Computed values

crystal & symmetry & system & method & remark & result \\
\hline
fluorite-type cobalt disilicide & Fm$\bar{3}$m, #225 & (111) facet, 15.3 Å film & DFT (LDA) & - & E$_{surf}$ 1.77 J/m² \\
Ni3Cu3Al2 & R-3m & (11-20) surface, 10.2 Å film & r2SCAN+rVV10 & doubtful: it includes the strain energy of another functional's geometry & E$_{surf}$ 2.13 J/m² \\
BiSbTe3 & R3m & neutral Te vacancy (next to 3 Sb), 35-atom cell & r2SCAN+D4 & doubtful & theoretical maximum bandgap in the neighbourhood of the Fermi energy 0.258 eV \\
Ga3PAsSb & Imm2 & (100) surface, 6.2 Å film & DFT-PBE & - & E$_{surf}$ 0.57 J/m² \\